When the O atom (of those within 4 Å) whose 1s level changes most at an O vacancy (charge 0) in amorphous InGaZnO4 (cooled at 3 K/ps) is calculated with r2SCAN ΔSCF (remark: not checked against measurements; a learned potential made the glass; some sites may ionize in a larger cell; some sites include a lasting rearrangement of the glass), the O 1s XPS binding-energy shift from the element's mean in the defect-free film (27-site average) is -0.10 eV, the O 1s BE shift vs. the defect-free film's O mean (lowest of 27 sites) is -0.78 eV, the ΔBE(O 1s) relative to the O mean in the defect-free film (max of 27 sites) is 0.98 eV, the 1-sigma scatter of the oxygen 1s core-electron binding energy shift (ΔCEBE) across 27 sites is 0.46 eV, the average O 1s BE shift for the 3 sites with 2 Ga and 2 Zn nearest neighbors (vs. the O mean in the defect-free film) is 0.53 eV and the average O 1s binding energy shift of the 6 O atoms coordinated by 1 In, 1 Ga and 1 Zn, with respect to the O average in the defect-free film is -0.40 eV.

When the reaction HfCl2* + 2 F* → Hf vacancy + HfF2Cl2(g) at a top Hf atom (originally bonded to 5 F and 1 O) on amorphous HfO2 with 6.7 F per nm² (1.19 nm² cell) is calculated with r2SCAN+rVV10 (remark: not checked against measurements; a state may be metastable; one patch of a glass that a learned potential made; the surface is metastable, as it has a lower form), the etch product desorption energy is 4.21 eV.

When CH2N(a) → HCN(a) + H(a) on the Si-terminated (112) face of the tetragonal polymorph of MoSi2 is calculated with harmonic transition-state theory on RPBE//rev-vdW-DF2 (remark: the surface itself rearranges; the barrier may be too low, as DFT didn't follow the whole path), the log10 of the reverse rate constant in s⁻¹ at 300 °C, per site at unit coverages is 2.3.

We ran optB86b-vdW on a 5-layer stack of WSe2 in AbA BcB CaC AbA BaB stacking (stacking sequence read from the bottom up, capital letters denote anions) (remark: not checked against measurements) and found that its fixed lattice constant (a = a_monolayer) is 3.297 Å, its areal binding energy per interlayer interface is 24.99 meV Å⁻², its out-of-plane potential difference (top minus bottom, in vacuum) is -152.5 mV and its 2D polarization Pz (+z upward, normal to the layers) is -1.350 pC/m.

When the gas-phase reaction Ge(iPr-amd)2 → Ge(iPr-amd) + iPr-amd (iPr-amd: N,N'-diisopropylacetamidinato) is calculated with r2SCAN-D4//PBE0-D3(BJ) (remark: not checked against measurements), the bond dissociation enthalpy at 298 K is 269.5 kJ mol⁻¹.

We ran ωB97M-V//r2SCAN+rVV10 on atomic H adsorbed on AlN(10-10), with one OH on each top Al and one H on each top N (θ = 1.08 nm⁻²) (remark: not checked against measurements; the surface is metastable, as it has a lower form) and found that its adsorption energy (negative if bound) is 0.02 eV and its binding energy relative to ½ H2 (negative = more stable than ½ H2) is 2.37 eV.

When S migration by the vacancy mechanism in rock-salt TiN in Fm-3m (path: the lowest for long-range travel, on N's site, paired with a vacancy of N) is calculated with RPBE (remark: not checked against measurements), the migration energy ΔEm is 3.44 eV.

We ran HISS on one added water molecule (whole or as two hydroxyls) in amorphous In-Zn oxide (In:Zn = 1:3) (at a site beside a void where it rests at charge 0 as two hydroxyls, with O bonded to Zn at 2.01 Å, Zn at 2.04 Å, Zn at 2.06 Å, and O bonded to Zn at 2.04 Å, Zn at 2.08 Å, Zn at 2.09 Å, Fermi level at the conduction band minimum, against water vapour) (remark: a learned potential made the glass; not checked against measurements, and a related check on crystals missed; without dispersion; one site in one model) and found that its formation energy of the defect in the 0 charge state is -1.53 eV.

When In on Hf's site near the interface of amorphous HfO2 on amorphous InGaZn4O7 (0.7 Å into the amorphous HfO2 from interface 1, at a site bonded to 5 O) is calculated with HSE06 (remark: one site in one model; this method missed its lab check), the isotropic O-17 hyperfine coupling constant of the atom with the largest spin density, charge state 0 is -42.7 MHz.

When the gas-phase ion-pair formation e⁻ + C6F12O → CF3CFC(O)CF(CF3)2⁺ (rearranged) + F⁻ + e⁻ (parent molecule: perfluoro(2-methyl-3-pentanone)) is calculated with r2SCAN-D4//ωB97X-D3(BJ) (remark: not checked against measurements), the minimum energy thermochemically required for the reaction at 0 K is 10.43 eV.

When Sb_Ru in RuAl(100) (Al-terminated, site depth 1.3 Å) is calculated with RPBE on rescaled rev-vdW-DF2 geometries (remark: the same calculation in rev-vdW-DF2 missed its lab check on pure metals; metastable, as the impurity lies over 1 eV lower away from the site), the substitutional incorporation energy (Sb source: gaseous SbH3 minus 3/2 H2, Ru sink: crystalline Ru) is 1.86 eV and the segregation energy ΔE_seg referenced to a like site 4.3 Å beneath the surface (negative values favour this site) is 1.20 eV.

When the gas-phase reaction HfCp2Cl2 + Si(NH2)4 → Hf(NHSi(NH2)3)CpCl2 + CpH (second reactant: a molecular model of an amino group; surface modeled: silicon nitride) is calculated with transition-state theory with Eckart tunneling on PW6B95-D3(BJ)//ωB97X-D3(BJ) (remark: not checked against measurements; another of the model's groups binds in the highest saddle, which may lie too low), the base-10 logarithm of the limiting high-pressure rate constant k∞ in cm³ molecule⁻¹ s⁻¹ at 100 °C is -25.6, the base-10 logarithm of the limiting high-pressure rate constant k∞ in cm³ molecule⁻¹ s⁻¹ at 200 °C is -23.8, the base-10 logarithm of the limiting high-pressure rate constant k∞ in cm³ molecule⁻¹ s⁻¹ at 300 °C is -22.5 and the base-10 logarithm of the limiting high-pressure rate constant k∞ in cm³ molecule⁻¹ s⁻¹ at 400 °C is -21.6.

We ran ωB97M-V//ωB97X-D3(BJ) on the reaction CHFCl2⁺(g) → CHFCl⁺(g) + Cl(g) (remark: not checked against measurements) and found that its E_diss at 0 K is 0.53 eV.

When cyclo-CH2CH2CH2CH2CH2 adsorbed on Mo(111) is calculated with rev-vdW-DF2 (remark: this method missed its lab check on binding energies), the harmonic-oscillator adsorption free energy at 10 Pa, 200 °C is 0.57 eV, the harmonic-oscillator adsorption free energy at 10 Pa, 300 °C is 0.80 eV and the harmonic-oscillator adsorption free energy at 10 Pa, 400 °C is 1.02 eV.

When the (331) surface plane of CoSi2 (cobalt silicide) (CaF2 type, unreconstructed, vicinal of (111), intact Si-Co-Si terrace layer, 2nd lowest-energy edge (PBEsol, midpoint μ), min. CN = 4 at Si, ΔN_Si = +1 per period vs. bulk + terraces) is calculated with r2SCAN+rVV10 on rescaled PBEsol geometries (remark: not checked against measurements), the electron work function is 5.4 eV.

We ran r2SCAN+rVV10 on H2 adsorbed on hydroxylated β-Ga2O3(010), with 5.8 terminal OH and 5.8 bridging OH per nm² (coverage 0.73 per nm², intact) and found that its slab deformation energy is 0.00 eV, its adsorbate strain energy (distortion/interaction analysis) is 0.00 eV, its interaction term of the adsorption energy, with adsorbate and surface in their deformed geometries is -0.12 eV, its Ec^nl contribution to E_ads is -0.06 eV, its zero-point energy change upon adsorption (ΔZPE) is 0.08 eV and its harmonic wavenumber of the highest-frequency adsorbate mode is 4333 cm-1.